Calculated properties

Q: What does HSE06 ΔSCF on r2SCAN+rVV10 geometries give for a surface F atom (bonded to Al, and to Mg of the adsorbate; 0.2 Å above the adsorbate-free surface's top heavy atom; one of 2 alike) beside intact adsorbed MgCp2 on amorphous Al2O3 with 7.2 F atoms/nm² (adsorbate coverage of 0.90 per nm²) (remark: its lab check passed, but had no case like this; one small patch, and a learned potential made the glass; the surface is metastable, as it has a lower form; partly dissociated, with a bond stretched by over 18%; a bond of the surface opens)?
A: The core-level F 1s binding energy (from the vacuum level of the adsorbate-free surface, calibrated to one measured line) is 692.93 eV.

Q: What does GGA-PBEsol give for a single C adatom on V(110) (remark: the same calculation in r2SCAN+rVV10 missed its lab check on barriers; it may sink or react before it hops)?
A: The hopping diffusion barrier in the easiest direction is 1.045 eV.

Q: What does DD-RSH-CAM give for a zinc interstitial (Zn_i) in monoclinic Al7BN8 (Cm) (alloy with an ordered atomic arrangement) (remark: this charge state isn't settled)?
A: The distance from the Zn atom to its nearest neighbour, B (charge -1) is 1.95 Å, the distance from the Zn atom to its nearest neighbour, B (charge -2) is 1.93 Å and the distance from the Zn atom to its nearest neighbour, B (charge -4) is 1.92 Å.

Task: estimate the GGA-PBEsol result for O diffusion along the coincidence interface of Ir(111) with O-terminated α-quartz SiO2(0001) (13:4 coincidence cell, rotation angle 13.9°, SiO2 strained by -0.4% and -0.4%) (remark: the same calculation in r2SCAN missed its lab check; an idealized interface; metastable, as the host can rebuild around the defect; may depend on the cell's width).
Answer: migration barrier of the interstitial O (along [-101]) 1.17 eV and migration barrier of the interstitial O (along [1-21]) 1.17 eV